reaction Cu(hfac)2* + H* → Cu(hfac)* + Hhfac* on Al-terminated θ-CuAl2(001), Hhfac: hexafluoroacetylacetone (enol), hfac: hexafluoroacetylacetonate by rev-vdW-DF2 (remark: this method missed its lab check) -> E$_{TS}$ − E$_{IS}$, with the reactants adsorbed separately as the initial state 1.21 eV
elementary step SiHI$_2$* → SiHI* + I* on the Si-terminated (210) surface of TiSi (cell with b < c < a) by harmonic transition-state theory on RPBE//rev-vdW-DF2 (remark: the path may not begin at the reactant's pose) -> log10(k$_{rev}$/s⁻¹) at 300 °C, per site at unit coverages 12.1